First-principles data

Task: estimate the PBE+D3 result for KSbSe2 (P-1).
Answer: calculated direct band gap 1.37 eV

Task: estimate the HSE06 hybrid DFT result for ScRh3 (Pm-3m).
Answer: magnetic moment per atom 0.0 μ_B/atom